Simulation summary

formula	space group	case	theory	remark	result
tetragonal SrFe2As2 (strontium iron arsenide)	I4/mmm, no. 139	(101) surface, 11.3 Å slab	PBE	doubtful	work function Φ 4.32 eV
tetragonal LaRhAs (lanthanum rhodium arsenide)	I4_1md, no. 109	Si_As defect, doped with 25% silicon	vdW-DF	-	D(E) averaged from about 0.4 eV below to about 0.4 eV above EF 0.568 states/eV per atom
tetragonal HfTiZr2O8 (hafnium titanium zirconium oxide)	P-42m, no. 111	-	r2SCAN+rVV10	-	theoretical max. energy gap near EF 3.774 eV; theoretical energy gap between occupied and unoccupied states 3.774 eV
triclinic HfZrSiO6	P1, no. 1	-	GW (G0W0@PBEsol)	-	theoretical bandgap 6.74 eV